First-principles data

According to r²SCAN, interstitial O in a stack of monoclinic HfO2(010) between TiN(001) electrodes with 7.5 extra O per nm² (at an areal concentration of 9.4 × 10¹³ cm⁻² in the electrode's outer atomic plane at interface 1) (remark: one site in one model; the defect moves or rebonds away from this site) has a length of the O atom's shortest bond, to Ti of 1.98 Å and a Bader charge of the O atom of -1.29 e.